## h-BN (P63/mmc), Ag on B's site
r²SCAN+rVV10 results
remark: this charge state isn't settled
net atomic charge of Ag from Bader analysis, defect charge state +1: 0.90 e
net atomic charge of Ag from Bader analysis, defect charge state 0: 0.74 e

## MgO (magnesia) (Fm-3m, cubic), Ag interstitial
r2SCAN results
net atomic charge of Ag from Bader analysis, defect charge state +3: 0.83 e
net atomic charge of Ag from Bader analysis, defect charge state +2: 0.59 e
net atomic charge of Ag from Bader analysis, defect charge state +1: 0.23 e
net atomic charge of Ag from Bader analysis, defect charge state 0: -0.19 e
net atomic charge of Ag from Bader analysis, defect charge state -1: -0.60 e

## CuAu-ordered GaAlAs2 (P-4m2), Ag on Ga's site, an ordered alloy
r2SCAN results
net atomic charge of Ag from Bader analysis, defect charge state 0: 0.12 e
net atomic charge of Ag from Bader analysis, defect charge state -1: 0.09 e
net atomic charge of Ag from Bader analysis, defect charge state -2: 0.06 e

## α-aluminium oxide, Ag interstitial
r2SCAN results
net atomic charge of Ag from Bader analysis, defect charge state -1: -0.79 e